DFT results

Calculations on a free-standing (112) film of 8 cation layers cut from tetragonal (P42/nmc) HfO2 (indexed on a 3.6 × 3.6 × 5.2 Å cell, at +1.5% biaxial strain, bare) with r2SCAN+rVV10 (remark: not checked against measurements; it may have no barrier to the lower form; only metastable) yield an effective coordination number in cation layer 1 (counted from the face with the higher vacuum level) of 4.7, an effective coordination number in cation layer 2 (counted from the face with the higher vacuum level) of 5.9, an effective coordination number in cation layer 3 (counted from the face with the higher vacuum level) of 7.1, an effective coordination number in cation layer 4 (counted from the face with the higher vacuum level) of 6.7, an effective coordination number in cation layer 5 (counted from the face with the higher vacuum level) of 5.9 and an effective coordination number in cation layer 6 (counted from the face with the higher vacuum level) of 6.5. Calculations on a free-standing (110) film of 8 cation layers cut from polar orthorhombic (Pca21) ZrO2 (polar axis c, with 3 HCl taken up on each face per 37 Å² cell) with r2SCAN+rVV10 (remark: not checked against measurements) yield an effective coordination number in cation layer 1 (counted from the surface, mean of both faces) of 6.6, an effective coordination number in cation layer 2 (counted from the surface, mean of both faces) of 6.3, an effective coordination number in cation layer 3 (counted from the surface, mean of both faces) of 6.6 and an effective coordination number in cation layer 4 (counted from the surface, mean of both faces) of 6.6. Calculations on a free-standing (001) film of 8 cation layers cut from polar orthorhombic (Pca21) Hf0.5Zr0.5O2 (polar axis c, Hf and Zr in alternate planes, with 2 H2O taken up on each face per 26 Å² cell, faces named by its polarization as cut) with r2SCAN+rVV10 (remark: not checked against measurements; the film left that phase as it relaxed, and what it became depends on the search) yield an effective coordination number in cation layer 1 (counted from the polarization's positive face) of 6.7, an effective coordination number in cation layer 2 (counted from the polarization's positive face) of 6.7, an effective coordination number in cation layer 3 (counted from the polarization's positive face) of 6.7, an effective coordination number in cation layer 4 (counted from the polarization's positive face) of 6.7, an effective coordination number in cation layer 5 (counted from the polarization's positive face) of 6.7 and an effective coordination number in cation layer 6 (counted from the polarization's positive face) of 6.7.